DFT results

| compound | space group | case | method | remark | magnetization M [μB/atom] |
|---|---|---|---|---|---|
| MnFeGe | Pmmn, no. 59 | (001) plane strained biaxially by +2.4% | PBEsol+SOC | - | 1.61 |
| TiMnFe₄ | F4̄3m, no. 216 | - | AM05 | - | 1.61 |
| Fe₂CoPd₉ | P4/mmm, no. 123 | applied [001]–[100] shear of +4.5% | optPBE-vdW | - | 0.95 |
| Ti₆CoZn | I4/mmm, no. 139 | - | HSE03 | - | 0.13 |
| CrFe₂Ni₅ | I4/mmm, no. 139 | (001) plane strained biaxially by -3% | PBEsol+SOC | doubtful | 0.63 |
| D019 Fe₃Ga | - | uniaxial strain ∥ [0001]: +1% | PBEsol | - | 1.61 |
| Ba₂OsP₂ | I4/mmm, no. 139 | at 2 GPa | PBEsol | - | 0.05 |
| VTaO₄ | P2/c, no. 13 | - | PBEsol | - | 0.33 |
| Cr₂NbVO₈ | Pmmm, no. 47 | - | LDA | - | 0.49 |
| Ti₅Al₃ | I4/mcm, no. 140 | in the Zr₅Al₃ lattice | PBEsol | - | 0.32 |
| Ba2ULi2S5 | C2/m | - | HSE06 | - | 0.20 |
| TiMnTe₄ | C2/m, no. 12 | at 2 GPa | MS1 | - | 0.56 |